| compound | space group | theory | result |
|---|---|---|---|
| C4H12N6 | P2_1/c | r²SCAN+rVV10 shifted to the HSE06 gap | refractive index at long wavelengths 1.66; electronic permittivity 2.76; refractive index at 589 nm 1.68; birefringence at long wavelengths 0.022; birefringence at 589 nm 0.023; Abbe number 58 |
| Ba5Ni2 | C2/c | r2SCAN | plasma frequency 1.38 eV; rms Fermi velocity 1.95 ×10⁵ m/s; resistivity times mean free path 56.0 ×10⁻¹⁶ Ω m²; lowest plasma frequency 1.21 eV; highest plasma frequency 1.46 eV; resistivity times mean free path along best axis 50.4 ×10⁻¹⁶ Ω m² |
| Bi2Se6Sr3 | R-3m | HSE06 | calculated band gap 1.24 eV |
| Ce2ZrS5 | Pnma | r²SCAN shifted to the HSE06 gap | refractive index at long wavelengths 2.72; electronic permittivity 7.38; refractive index at 589 nm 2.95; birefringence at long wavelengths 0.131; birefringence at 589 nm 0.076; onset of direct absorption at 1 per μm 1.73 eV |
| AlNb5Sn2 | I4/mcm | r2SCAN | elastic constant (C11) 303 GPa; elastic constant (C12) 105 GPa; elastic constant (C13) 94.4 GPa; elastic constant (C33) 297 GPa; elastic constant (C44) 62.6 GPa; elastic constant (C66) 88.7 GPa |
| Ti6In2C | Fm-3m | r2SCAN | permittivity at 633 nm (ε1) 5.6; permittivity at 633 nm (ε2) 25 |
| Li2Sn2Zn | I4_1/amd | r2SCAN | resistivity times mean free path along worst axis 85.5 ×10⁻¹⁶ Ω m² |
| FeGe4La2Ni | Amm2 | r2SCAN | electrons per atom (filled shells, La 5d) 2.2; band centre from the Fermi level (filled shells, La 5d) -2.69 eV; electrons per atom (filled shells, La 4f) 0.2; band centre from the Fermi level (filled shells, La 4f) -1.77 eV; electrons per atom (filled shells, Fe 3d) 6.7; band centre from the Fermi level (filled shells, Fe 3d) -2.63 eV |
| Li3TcO4 | Pmmn | r2SCAN | volume 10.1 Å³/atom |
| Sb8Se24Sn5Tl4 | C2/m | r²SCAN+rVV10 | sunlight absorbed by an opaque piece 60 %; daylight through a 10 nm film 29 %; width of hyperbolic range 0.00 eV; mean interband ε2 from 800 to 2500 nm 4.2 |
| AgMo6Se6 | C2/m | r²SCAN+rVV10 | states at the Fermi level 0.33 per eV per atom |
| LaNiIrAs2 | P4/nmm | r2SCAN | volume 18.1 Å³/atom |
| AsFeO6Ti | P-31c | r²SCAN+U | energy of formation -2.06 eV/atom |
| C3H9ClN2O2 | P2_1 | r²SCAN+rVV10 | field gradient Vzz (Cl) -2.38 ×10²¹ V/m²; field gradient's asymmetry (Cl) 0.33; quadrupole coupling size (Cl) 4.71 MHz; highest NQR line (Cl) 2.40 MHz |
| VPd4Al | P4/mmm | r2SCAN | field gradient Vzz (V) 2.94 ×10²¹ V/m²; field gradient's asymmetry (V) 0.74; quadrupole coupling size (V) 3.70 MHz; highest NQR line (V) 0.747 MHz; field gradient Vzz (Al) -1.18 ×10²¹ V/m²; field gradient's asymmetry (Al) 0.03 |
| BrCl3PdTl2 | Amm2 | r²SCAN+rVV10 | bulk modulus 19 GPa |
| As2GeTe4 | Pnma | r²SCAN+rVV10 | bulk modulus 26 GPa |
| B2O6PoSr | R-3 | r²SCAN shifted to the HSE06 gap with spin–orbit coupling | refractive index at 589 nm (across c) 2.08; refractive index at 589 nm (along c) 1.94 |
| Mg12ScY3 | P4/mmm | r2SCAN | resistivity times mean free path along worst axis 14.2 ×10⁻¹⁶ Ω m² |
| BiCu3O4 | Pm-3n | r2SCAN | states at Fermi level with spin-orbit coupling 0.34 per eV per atom |
| C4H2Ag2O4 | P2_1/c | r²SCAN+rVV10 | elastic constant (C44) 13.5 GPa; elastic constant (C55) 15.6 GPa; elastic constant (C66) 16.3 GPa; elastic constant (C15) 6.7 GPa; elastic constant (C25) 0.8 GPa; elastic constant (C35) 5.2 GPa |
| Ca3Ni4Si4 | Immm | r2SCAN | energy of formation -0.58 eV/atom |
| CaLa | Pmmn | r2SCAN | electrons per atom (filled shells, La 5d) 2.6; band centre from the Fermi level (filled shells, La 5d) -0.83 eV; electrons per atom (filled shells, La 4f) 0.1; band centre from the Fermi level (filled shells, La 4f) -0.62 eV |
| B12H12Th | Cc | r2SCAN | bulk modulus 14 GPa |